DFT results

Formula, Space group, System, Theory, Remark, Result
delta′-NTi2, -, -, DFT-r2SCAN, -, magnetic moment 0.00 μ_B/atom
trigonal Ge2N8Ti9, P-3m1, -, "r2SCAN, for the best-conducting or the mean polarisation", above a zero of ε1 at 3.42 eV that is too damped to count, lowest plasmon excitation energy (polarization-averaged or polarized along the best-conducting direction) 12.90 eV
trigonal InLiP, P-3m1, -, ensemble Monte Carlo (on r2SCAN's valleys corrected by HSE06), -, electron velocity roll-off from the peak field Ep to 2E_p 17 %; electron peak velocity v_peak 1.26 10⁷ cm/s; applied field needed to bring electrons to 90% of their highest drift velocity 77 kV/cm; electron mobility parallel to the electric field (Monte Carlo) 270 cm²/Vs; average electron energy at 100 kV/cm 0.158 eV; transient electron drift velocity averaged over the initial 50 nm at 100 kV/cm 1.28 10⁷ cm/s
triclinic Gd4MoO24Sc4W3, P1, -, DFT-r2SCAN, the magnetic order is undecided, magnetic moment 0.00 μ_B/atom
Fe2Zn, I4/mmm, -, DFT-r2SCAN, -, theoretical density 7.93 g/cm^3; cohesive energy per atom 3.55 eV/atom; density of states at the Fermi energy 0.60 per eV per atom
trigonal ScSe3Sn, P-31m, -, r2SCAN+rVV10, -, electron effective mass in the lightest direction 0.75 m₀; heaviest principal electron mass 0.87 m₀; vertical energy gap from the conduction band edge to the next band up 1.25 eV; minimum energy separation to the next conduction band for states near the CBM 1.10 eV; energy separation between the CBM and the opposite-spin conduction band edge 0.00 eV; minimum eigenvalue of the hole effective-mass tensor 0.98 m₀
monoclinic AsKO7P2, C2/c, -, DFT-HSE06, -, theoretical electronic band gap 6.24 eV
HfZrAu4, P4/mmm, (211) surface, DFT-r2SCAN, -, work function φ 4.54 eV